DFT results

Task: estimate the r2SCAN+rVV10 result for a free-standing (001) slab of monoclinic (P21/c) ZrO2 with 8 cation layers (with 2 H2O taken up on each face per 27 Å² cell) (remark: not checked against measurements; rough).
Answer: triplet–singlet energy difference (positive when the singlet is lower) 4.5 eV

Q: What does r²SCAN give for a freestanding [110]-oriented nanowire, 0.81 nm in diameter, of NiSi2 [#225] (15 atoms per repeat, as Ni5Si10) (remark: not checked against measurements; magnetic here, unlike the bulk, perhaps spuriously)?
A: The excess energy with respect to bulk at 0 K is 0.664 eV per atom and the effective surface energy γ_eff at 0 K (excess energy per nominal area) is 1.65 J/m2.

Q: What does ωB97M-V//r2SCAN+rVV10 give for the reaction Y(C2H5)* + F* + C2H6(g) → Y(C2H5)2* + HF(g) at a top Y atom (originally bonded to 8 F) on (010) surface of YF3 (1.66 nm² cell) (remark: not checked against measurements)?
A: The reaction energy of ligand uptake is 2.99 eV.

Q: What does r2SCAN+rVV10 give for a short-circuited metal-insulator-metal stack (metal: Pd(110), insulator: wurtzite AlN(0001)) (8 cation planes thick, fcc Pd strained to fit the film, abrupt single-domain model, at the interface that the polarization points away from) (remark: not checked against measurements)?
A: The areal density of N(film)–Pd(electrode) contacts is 12.0 per nm², the shortest N(film)–Pd(electrode) distance is 2.03 Å, the average N(film)–Pd(electrode) contact distance is 2.14 Å, the areal density of Al(film)–Pd(electrode) contacts is 19.2 per nm², the shortest Al(film)–Pd(electrode) distance is 2.58 Å and the average Al(film)–Pd(electrode) contact distance is 2.95 Å.